First-principles data

At the LDA on r²SCAN+rVV10 geometries level, a shorted capacitor of tetragonal (P4mm) PbTiO3 (001) between Pt(001) electrodes (17 cation planes thick, ending in PbO, fcc Pt strained to fit the film, abrupt single-domain model, with Ca in place of all the outermost cations at its top interface) (remark: not checked against measurements) shows a [E(P↑) − E(P↓)]/A of 0.54 J/m^2.
According to RPBE on r²SCAN+rVV10 geometries, tetragonal (P4mm) PbTiO3(001) sandwiched between RuO2-terminated SrRuO3(001) electrodes under short-circuit conditions (17 cation planes thick, ending in PbO, cubic perovskite SrRuO3 strained to fit the film, abrupt single-domain model, with Ba in place of all the outermost cations at its top interface) (remark: not checked against measurements) has a [E(P↑) − E(P↓)]/A of 0.35 J/m^2.
According to r²SCAN+rVV10, the short-circuited TiN(111)/Pca2_1-Hf0.5Zr0.5O2(001)/TiN(111) heterostructure with each electrode terminated by its Ti plane (8 cation planes thick, ordered alloy, rock-salt TiN strained to fit the film, abrupt single-domain model, polarization counted from cubic fluorite, with 1/2 N added for each outermost cation at its top interface) (remark: not checked against measurements) has a [E(P↑) − E(P↓)]/A of 0.03 J/m^2 and a V_TE at which both polarities are equally favorable in energy (first-order estimate) of -0.03 V.
At the LDA on r²SCAN+rVV10 geometries level, tetragonal (P4mm) PbTiO3(001) sandwiched between short-circuited Pd(001) electrodes (16 cation planes thick, ending in TiO2 below and PbO above, fcc Pd strained to fit the film, abrupt single-domain model) (remark: not checked against measurements) shows a [E(P↑) − E(P↓)]/A of -0.34 J/m^2.